| formula | system | theory | remark | quadrupole coupling C_Q of ⁶⁷Zn [MHz] | field-gradient asymmetry η |
|---|---|---|---|---|---|
| amorphous InGaZnO4 of low density (5.53 g/cm³) | Zn atom (bonded to 4 O at 1.89 to 2.03 Å), defect-free, quenched sample 8 | DFT-r2SCAN | such values missed their lab check; a learned potential made the glass; the sign means little, as η is near 1 | 16.7 | 0.93 |